Calculated properties

HSE06 run on wurtzite AlN (P63mc), Ir on Al's site, charge 0, spin 1, about C3v symmetry, nucleus: Al with 4 N at 1.88 to 1.91 Å, 3.21 Å from the atom with the most spin, mean of 3 alike finished: quadrupole coupling eQVzz/h of ²⁷Al = 2.72 MHz, field-gradient asymmetry η = 0.43, net spin on the atom (in its Voronoi cell) = 0.004 electrons, net s spin on the atom (in its PAW sphere) = 0.001 electrons, net p spin on the atom (in its PAW sphere) = 0.002 electrons